Simulation summary

formula	functional	remark	valence band step from the substrate to the film [eV]	conduction band step from the substrate to the film [eV]
Bi2GeTe4(0001) grown on cubic CdS(111)A	r2SCAN+rVV10 with HSE06 band edges	-	0.471	-1.30
R-3m KYS2(10-14) on Fm-3m PbS(100)	r2SCAN+rVV10 with HSE06 band edges	-	-1.66	1.15
LaOS(201) grown on hexagonal MoTe2(0001), lattice match 2	r2SCAN+rVV10 with HSE06 band edges	-	0.351	1.66
P63/mmc MoS2(0001) on I4/mmm Sr3Ti2O7(001), fit 2	r2SCAN+rVV10 with HSE06 band edges	-	-0.223	-2.23
ThCu2P2(0001) grown on Ag2BaGeS4(100)	r2SCAN+rVV10 with HSE06 band edges	-	0.870	-0.407
TiO2(100) [P42/mnm] grown on Si2CN4(100)	r2SCAN+rVV10 with HSE06 band edges	-	-1.04	-3.43
CaTiO3(010) grown on ZnO(11-20)	r2SCAN+rVV10 with HSE06 band edges	-	-0.385	1.02
F-43m CdTe(110) on I-42d CdSiAs2(110)	r2SCAN+rVV10 with HSE06 band edges	-	-0.195	-0.357
MgAl2Se4(0001) grown on tetragonal BaTiO3(100)	r2SCAN+rVV10 with HSE06 band edges	-	1.74	0.413
hexagonal CdS(10-10) grown on AlAs(111)A	r2SCAN+rVV10 with HSE06 band edges	-	-1.15	-0.935
I4/mcm KN3(100) on P42/mnm TiO2(100), fit 2	r2SCAN+rVV10 with HSE06 band edges	-	1.33	3.47
BeO(10-10) grown on RbF(100)	r2SCAN+rVV10 with HSE06 band edges	-	1.23	3.08
cubic CsPbBr3(100) grown on RbDyO2(0001)	r2SCAN+rVV10 with HSE06 band edges	4f levels left out	-1.26	-5.28
BiCuS2(001) grown on ZnTe(100)	r2SCAN+rVV10 with HSE06 band edges	-	-1.25	-2.08
Sr3Ti2O7(001) grown on MgO(100)	r2SCAN+rVV10 with HSE06 band edges	-	0.856	-2.38
Fm-3m Mg2Si(111) on P-3m1 La2O3(01-11), fit 2	r2SCAN+rVV10 with HSE06 band edges	-	3.58	-1.15
MgF2(100) grown on GaP(110)	r2SCAN+rVV10 with HSE06 band edges	-	-6.07	1.35
NdScO3(100) grown on GaAs(110)	r2SCAN+rVV10 with HSE06 band edges	4f levels left out	-3.08	1.74
Pbcn CaB2O4(001) on R3m MoS2(0001)	r2SCAN+rVV10 with HSE06 band edges	-	-1.58	4.23
ScAlO3(001) grown on t-HfO2(100)	r2SCAN+rVV10 with HSE06 band edges	-	0.371	0.602
Na4OI2(001) grown on cubic GaN(100)	r2SCAN+rVV10 with HSE06 band edges	-	1.07	1.79
YScO3(100) grown on Cu3VSe4(110)	r2SCAN+rVV10 with HSE06 band edges	-	-2.08	2.53
trigonal La2O3(01-11) grown on Ba4As2O(001)	r2SCAN+rVV10 with HSE06 band edges	-	-2.86	1.28
TiO2(110) [P42/mnm] grown on TbNiSb(110)	r2SCAN+rVV10 with HSE06 band edges	4f levels left out	-3.12	-0.191